First-principles data

Fe5Ga3O12 (Cm, #8); r²SCAN+U (remark: the magnetic order is undecided); net magnetization 0.00 μB per atom
Mg2O6OsTl (R-3, #148); HSE06; net magnetization 0.00 μB per atom